Within HSE06 ΔSCF on r²SCAN+rVV10 geometries, a surface Al atom (bonded to 3 N, and to N of the adsorbate; level with the adsorbate-free surface's top heavy atom) beside intact adsorbed Hf(NEtMe)4 on clean (10-10) surface of AlN (areal coverage of 0.59 per square nanometer) (remark: its lab check passed, but had no case like this; partly dissociated, with a bond stretched by over 18%; at best metastable, as a reacted form is lower) is found to have an Al 2p3/2 core-level shift with respect to the substrate line of 0.53 eV.